How well do first-principles methods describe KSb5S8 (Pc)?

### Band gap
| source | value | notes |
|---|---|---|
| G₀W₀@r²SCAN, plus r²SCAN's shift by spin-orbit coupling, on the r²SCAN+rVV10 structure | 2.28 eV | calculated |
| DFT (PBEsol) | 1.32 eV | calculated |
| PBE0, on the r²SCAN+rVV10 structure | 2.84 eV | calculated |
| r2SCAN meta-GGA | 1.88 eV | calculated |
| HSE06, corrected for spin-orbit coupling | 2.28 eV | calculated |
| r²SCAN+rVV10 | 1.77 eV | calculated |
| mBJ | 1.98 eV | calculated |
| HSE06 hybrid DFT | 2.20 eV | calculated |
| PBE0 | 3.02 eV | calculated |
| vdW-DF2 | 1.45 eV | calculated |
| G₀W₀@r²SCAN, on the r²SCAN+rVV10 structure | 2.36 eV | calculated |
| an optimally tuned hybrid with r²SCAN's spin-orbit coupling, on the r²SCAN+rVV10 structure | 2.23 eV | calculated |
| BEEF-vdW | 1.67 eV | calculated |
| DFT-LDA | 1.26 eV | calculated |
| lab | 1.82 eV | optical gap, crystalline |